Computed values

| Crystal | Space group | Functional | Electronic density of states near the Fermi level (within about 0.2 eV) [states/eV per atom] | Spin polarization near the Fermi level [%] | Maximum spin magnetic moment on a single atom [Bohr magnetons] |
|---|---|---|---|---|---|
| CoAu2InSn | P3m1 | GGA-PBEsol | 1.066 | -62.91 | 1.571 |